a free-standing (110) film of 6 cation layers cut from tetragonal (P42/nmc) Hf0.5Zr0.5O2, indexed on a 3.6 × 3.6 × 5.2 Å cell, Hf and Zr in alternate planes, with 2 HF taken up on each face per 26 Å² cell / LDA on r²SCAN+rVV10 geometries (remark: not checked against measurements) / ΔE$_{bulk}$ of the parent phase relative to the m-phase (P21/c): 84.7 meV per cation
a free-standing (111) film of 8 cation layers cut from cubic P-43m HfO2, bare, held to its symmetry / r²SCAN on r²SCAN+rVV10 geometries (remark: not checked against measurements) / ΔE$_{bulk}$ of the parent phase relative to the m-phase (P21/c): 176.4 meV per cation
a free-standing (001) film of 6 cation layers cut from polar orthorhombic (Pca21) ZrO2, polar axis c, with 4 H2O taken up on each face per 27 Å² cell, faces named by its polarization as cut / HSE06 on r²SCAN+rVV10 geometries (remark: not checked against measurements) / ΔE$_{bulk}$ of the parent phase relative to the m-phase (P21/c): 62.7 meV per cation